Within r2SCAN, Sc3InN4 (11-20) [R-3m, no. 166] (thickness t = 6.4 Å) (remark: doubtful: it includes the strain energy of another functional's geometry) is found to have a surface energy of 2.45 J/m2.

Within PBEsol, a (110) film of CoSi2 (about 8 Å thick, with W for the outermost Si) is found to have a theoretical band gap of 0.00 eV.

Within PBEsol, TaTiC2 (1 1 0) [P4/mmm, no. 123] (thickness t = 8.8 Å) is found to have a work function of 3.89 eV.

Within PBEsol, the (010) surface of Ta2WMo2 [Fmmm] (6.8 Å film) is found to have a work function of 4.84 eV.